Calculated properties

## ordered Hf0.5Zr0.5O2 [Pc, No. 7], Si_Hf center, net spin 0 μB at charge 0 and 1 μB at charge -1, in a metastable form at charge -1
r2SCAN + one-dimensional multiphonon theory with HSE06 coupling results
remark: it has rearranged away from the named sites; from an extrapolated curve; such values missed their lab check badly, and real capture can be far faster
σn(T = 300 K) for direct multiphonon capture of an electron at a defect of charge 0: 6.8e-18 cm²

## rearranged form of amorphous Si3N4 with F and NH, one impact of a neutral 50 eV Ar atom, incident at 75° from the normal, on a line that passes 1.95 Å from F 0.4 Å below the top and 1.99 Å from H 0.7 Å above the top, slab at 0 K, at the moment of the greatest force on the projectile
RPBE on r2SCAN geometries results
remark: not checked against measurements; one trajectory, not a mean; a learned potential made the glass
E_pot relative to the resting slab plus the isolated projectile: 7.74 eV

## reaction Hf(HBr)N* → HfN* + HBr* on Hf/N-terminated HfN(100)
harmonic transition-state theory on rev-vdW-DF2 results
remark: this method missed its lab check on barriers; freeing the products takes more than this barrier; a reactant or product has no intact minimum; further bonds break past the saddle
log10(kf/s⁻¹) at 200 °C: 9.9
log10(kf/s⁻¹) at 300 °C: 10.4
log10(kf/s⁻¹) at 400 °C: 10.7

## tetragonal BaTiO3 [P4mm, No. 99], tetragonal perovskite structure, in tension along [111], other stresses relaxed
r²SCAN results
remark: in r2SCAN the structure is unstable, or nearly so, even before it's strained
ε_trans (⊥ load, ⊥ [1-10]) at ε_axial = +1%: -1.3 %
ε_trans (⊥ load, ⊥ [1-10]) at ε_axial = +1.38%: -1.4 %
ε_trans (⊥ load, ⊥ [1-10]) at ε_axial = +1.75%: -1.4 %
ε_trans (⊥ load, ⊥ [1-10]) at ε_axial = +2.5%: -1.4 %
ε_trans (⊥ load, ⊥ [1-10]) at ε_axial = +5%: -1.7 %
ε_trans (⊥ load, ⊥ [1-10]) at ε_axial = +7.5%: -1.9 %

## gold at the commensurate interface between Cu(111) and the Ta-terminated (0001) surface of trigonal Ta2N, substituting on the most compressed Cu site, one solute atom per 0.72 nm², matched at 13:9 surface cells, rotated by 13.9°, Ta2N strained by -1.2% and -1.2%
r²SCAN results
remark: not checked against measurements; an idealized interface, with no sites tried inside the Ta2N
ΔE_seg (bulk Cu substitutional reference, negative = exothermic segregation): 0.55 eV

## am-InGaZnO4, O atom (bonded to 1 In, 1 Ga and 1 Zn; 3.34 Å from the defect) at an O vacancy holding one H (charge -1; as H on metal; the missing O was bonded to 1 In, 1 Ga and 1 Zn; nearest metals Ga at 1.7 Å, Zn at 1.7 Å, In at 2.4 Å, Ga at 2.6 Å and In at 2.9 Å)
r²SCAN results
remark: not checked against measurements; a learned potential made the glass; it may ionize in a larger cell; metals trap two of the electrons, and in HSE06 such forms are almost never as stable as charge +1; without the cell's charged background, about 0.2 eV higher per unit of positive charge; with the core hole its sign may differ
initial-state ΔBE(O 1s) vs. the O mean in the defect-free film: -0.65 eV
O 1s BE shift (initial state only, same atom, defective minus pristine): -0.38 eV

## Hf0.25Zr0.75O2 (Pca2₁) doped with Ti at 3.12% of the cation sublattice, stress-free, one quasi-random Zr24Hf7TiO64 cell, uniform polarization reversal through the tetragonal structure
r²SCAN results
remark: not checked against measurements
ferroelectric switching energy barrier: 44.0 meV per formula unit
ΔE(reversed − initial), same dopant site occupancy: 0.4 meV per formula unit
spontaneous polarization Ps (half the switched charge along c): 50.9 μC/cm2

## h-BN [P63/mmc], N on B's site next to interstitial H, at the measured lattice, charge -2, spin 1/2, about C1 symmetry, nucleus: B with 4 N at 1.48 to 1.51 Å, 1.5 Å from the atom with the most spin
HSE results
e²qQ/h for ¹¹B: -1.06 MHz
η_EFG: 0.42
N↑ − N↓ in the atom's Voronoi cell: -0.001 electrons
PAW-sphere s spin population of the atom: -0.003 electrons
p-projected spin magnetization within the atom's PAW sphere: -0.006 electrons

## a-SiO_x with x = 1.5 (simulation cell: Si44O66), reaction Si-O + H2 → Si-H + H-O of one molecule with one Si-O bond, at one 1.62 Å bond picked as typical, with the attacked Si bonded to 3 O and 1 Si, and the leaving O to 2 Si at an angle of 148° to the bond
r2SCAN+rVV10 results
remark: this method missed its lab check on reaction energies; the glass is a bond-switching model
change in Gibbs free energy on reaction at 1 bar per gaseous species and 25 °C: 2.30 eV
change in Gibbs free energy on reaction at 1 bar per gaseous species and 400 °C: 2.76 eV
change in Gibbs free energy on reaction at 1 bar per gaseous species and 900 °C: 3.36 eV

## a free-standing (100) film of 6 cation layers cut from rutile (P42/mnm) GeO2, 2×2 cell, with 3 HF taken up on each face per 51 Å² cell
r2SCAN+rVV10 results
remark: the same calculation in HSE06 missed its lab check; sensitive to the arrangement of H; the k-mesh can miss a band edge
bulk-based ionization potential (IP) of the surface with higher E_vac: 8.45 eV
ionisation potential from the bulk valence band maximum at the lower-vacuum-level face: 7.92 eV

## reactant complex of the gas-phase ligand exchange Ru(acac)2(CO)2 + AlH3 → RuH(acac)(CO)2 + AlH2(acac), singlet; acac: acetylacetonate
ωB97M-V//ωB97X-D3(BJ) results
remark: not checked against measurements
enthalpy minus the summed enthalpies of the isolated reactants, all at 298 K: -103.6 kJ/mol

## ZrO2 (polar orthorhombic, Pca2_1) co-doped with La on 3.12% and Sc on 3.12% of cation sites, with charge-compensating vacancies on 1.56% of the O sublattice, stress-free, one quasi-random Zr30LaScO63 cell
r2SCAN+rVV10 results
volume per cation site: 34.13 Å³
d_polar, anion average, referenced to fluorite sites: 0.279 Å

## amorphous Si52N56H16 (a model of Si-rich SiN:H at 13 at.% H concentration), reaction Si-H + HCl → Si-Cl + H2 of one molecule with one Si-H bond, mean over 3 typical bonds
PBE0-D3(BJ) on r2SCAN+rVV10 geometries results
remark: the same calculation in r2SCAN+rVV10 missed its lab check on reaction energies; the glass is a bond-switching model; many such bonds gave no path
energy change on reaction (starting from the free gas and the empty glass, by-product lost to the gas phase, negative if energetically favoured): -0.48 eV

## P63mc InN containing 2.0×10²¹ cm⁻³ of C_In substitutional defects (6.25% of In sites), periodic array of neutral dopants, at the undoped r2SCAN lattice, site symmetry m, no spin-orbit coupling
r²SCAN results
remark: the same calculation in HSE06 missed its lab check; the host is distorted throughout the cell; the mass is rough, as the band is strongly mixed
electron Drude effective mass: 0.674 m_0
intraband plasma frequency: 2.03 eV

## GaN(0001) with three F for every four top Ga atoms, reaction Ga* + F* + CH3OH(g) → Ga(OCH3)* + HF(g) at a top Ga atom (originally bonded to 3 N and 3 F), 1.40 nm² cell
ωB97M-V//r2SCAN+rVV10 results
remark: not checked against measurements; the polar slab has an unscreened field
reaction energy of ligand uptake: -0.27 eV

## AlN(10-10), with one NH2 on each top Al and one H on each top N, band of the Si-N stretch of NH bonded to Al and Si (mixed with the skeletal bend at Si bonded to three C and N; one mode per cell) at the reacting site after the step N-H* + SiMe3(NMe2) → N-SiMe3* + HNMe2, 0.9 nm² cell
rev-vdW-DF2 results
remark: the product may have lower forms
mean length of the bonds involved in the stretch: 1.750 Å

## orthorhombic HfO2 [Pca2_1, No. 29], La_Hf-H_i complex, charge -1, spin 1/2, about C1 symmetry, nucleus: Hf with 7 O at 2.02 to 2.26 Å, 4.28 Å from the atom with the most spin
DD-PBE0 on HSE06 geometries results
remark: this charge is never the stable one; the electron may be partly the host's own
N↑ − N↓ in the atom's Voronoi cell: 0.007 electrons

## clean nickel (111) surface, ordered monolayer of the phosphonic acid C11H23O3P (R-PO(OH)2 → RPO3H* + ½ H2, R = undec-10-enyl), 3.21 molecules per nm², 1 per cell
r2SCAN+rVV10 on rev-vdW-DF2 geometries results
remark: not checked against measurements
average reaction energy per adsorbate (uncoated surface and gas as reference, negative = favourable): -2.67 eV
Φ_bare: 5.01 eV

## the reaction CHCCCC* → CHCCC* + C* on Al/Ru-terminated RuAl(110)
harmonic transition-state theory on RPBE//rev-vdW-DF2 results
log10(kf/s⁻¹) at 200 °C: 2.7
log10(kf/s⁻¹) at 300 °C: 4.6
log10(kf/s⁻¹) at 400 °C: 5.9
log10 kb (s⁻¹ per site, unit coverages) at 300 °C: 0.5

## amorphous oxide of Ga and Zn in the atomic ratio 1:5, O atom (bonded to 2 Ga and 1 Zn; 2.99 Å from the defect) at an O vacancy holding two H (charge 0; as two H on metals; the missing O was bonded to 2 Ga and 1 Zn; nearest metals Ga at 1.8 Å, Zn at 2.0 Å, Ga at 2.8 Å, Zn at 3.2 Å and Zn at 3.3 Å)
r²SCAN results
remark: not checked against measurements; a learned potential made the glass; includes a lasting rearrangement of the glass; with the core hole its sign may differ
initial-state ΔBE(O 1s) vs. the O mean in the defect-free film: 0.52 eV
O 1s BE shift (initial state only, same atom, defective minus pristine): 0.20 eV

## one Hf atom on free-standing monolayer 1T-HfSe2 with two Se vacancies, one in each face and as close as they can be, at the transition state for passing through
r2SCAN+rVV10 results
remark: the spin state depends on the k-mesh
Hirshfeld moment on Hf: 1.30 Bohr magnetons
total magnetic moment: 2 Bohr magnetons

## Si2Cl6* → SiCl2SiCl3* + Cl* on F-precovered, Si-terminated NbSi2(10-12) (13.7 F/nm²), 1.53 nm² cell
optB88-vdW//rev-vdW-DF2 results
remark: the same calculation in rev-vdW-DF2 missed its lab check on clean surfaces' barriers; the surface itself rearranges; may include a further rebuilding of the surface; it binds differently on the clean surface
TS energy shift, covered minus clean surface, gas-referenced: 1.59 eV

## gaseous Pt(OH)(Me-amd), name: (N,N'-dimethylacetamidinato)(hydroxo)platinum
binary-encounter-Bethe (BEB) theory on G0W0 levels//ωB97X-D3(BJ) results
remark: not checked against measurements
total cross section for ionization by electron impact at 8 eV: 0.0308 Å²
total cross section for ionization by electron impact at 10 eV: 1.03 Å²
total cross section for ionization by electron impact at 12 eV: 2.52 Å²
total cross section for ionization by electron impact at 15 eV: 5.18 Å²
total cross section for ionization by electron impact at 20 eV: 10.5 Å²
total cross section for ionization by electron impact at 30 eV: 18.1 Å²

## aqueous-phase Si–N bond cleavage by H2O in the silicon nitride model cluster SiF3-N(SiH3)2, no further explicit waters, etchant at 1 mol/L, associative path
r2SCAN-D4/SMD//B3LYP-D4 results
remark: this method missed its lab check
Gibbs free energy change from the separated reactants to the product complex at 25 °C: -19.3 kJ/mol